With PBE+D3(BJ), we obtain for SnSTe (P3m1, trigonal) (+1% uniaxial deformation along [0001]) a DOS within ~0.4 eV of E_F of 0.391 states/eV per atom, a total energy per atom referenced to zero strain of 0.171 meV atom⁻¹ and a uniaxial stress (tension positive) of 0.232 GPa.
Calculations on Ga2Mo2HfSc (Amm2, orthorhombic) (+1.5% uniaxial deformation along [010]) with PBE (remark: doubtful: the average over energy may be far from the value at the Fermi level itself, and can even change the other way) yield a DOS within ~0.4 eV of E_F of 0.711 states/eV per atom.
With PBEsol, we obtain for PtIrNa8O8 (P4/m, tetragonal) (+2.4% uniaxial deformation along [110]) (remark: doubtful: a missing or small moment may come from starting with too little spin, or none) a DOS within ~0.4 eV of E_F of 0.772 states/eV per atom.
With TPSS, we obtain for Mo2WNbS8 (P-6m2, hexagonal) (remark: doubtful) a DOS within ~0.4 eV of E_F of 0.191 states/eV per atom.
Calculations on Ni7Co2Fe2Mn (Amm2, orthorhombic) (under biaxial strain of -1.2% in the (001) plane) with PBEsol yield a DOS within ~0.4 eV of E_F of 0.919 states/eV per atom, a spin polarization P close to the Fermi level of -23.46 %, a maximum local spin moment of 2.960 Bohr magnetons, a total energy per atom referenced to zero strain of 4.663 meV atom⁻¹ and a mean biaxial stress (tension positive) of -5.887 GPa.
With PBE, we obtain for VNb2Ti3N6 (Amm2, orthorhombic) (biaxially strained by +3% in the (001) plane, cell otherwise fixed) a DOS within ~0.4 eV of E_F of 0.505 states/eV per atom, a total energy per atom referenced to zero strain of 36.25 meV atom⁻¹ and a mean biaxial stress (tension positive) of 18.55 GPa.
With r²SCAN, we obtain for PdTiSi2 (Pmc2_1, orthorhombic) a DOS within ~0.4 eV of E_F of 0.494 states/eV per atom.
Calculations on PtPdGeSi (Pm, monoclinic) (-2.4% uniaxial deformation along [001]) with r2SCAN+rVV10 yield a DOS within ~0.4 eV of E_F of 0.253 states/eV per atom.